When a Ga atom (bonded to 4 O; 3.42 Å from the defect) at interstitial H (charge +1; as a hydroxyl; nearest metals Zn at 2.3 Å, Zn at 2.4 Å, In at 2.5 Å, Ga at 2.7 Å and Ga at 3.4 Å) in amorphous InGaZnO4 of low density (5.53 g/cm³) is calculated with r2SCAN (remark: not checked against measurements; a learned potential made the glass; without the cell's charged background, about 0.2 eV higher per unit of positive charge; with the core hole its sign may differ), the initial-state Ga 1s binding-energy shift (relative to its element's mean in the defect-free film) is 0.15 eV and the initial-state Ga 1s binding-energy shift (relative to the same atom without the defect) is 0.00 eV.